r2SCAN+rVV10 gives Sn(NMe2)4 adsorbed on W(110), with half a layer of O in threefold hollows (2×1) (intact molecule, surface coverage 0.88 nm^-2) (remark: at best metastable, as a reacted form is lower in r2SCAN+rVV10) a d_min(N_ads-W_surf) of 2.32 Å, a d_min(Sn_ads-O_surf) of 2.30 Å, a largest Δd(Sn-N) on adsorption of 0.165 Å and a largest Δd(C-N) on adsorption of 0.037 Å.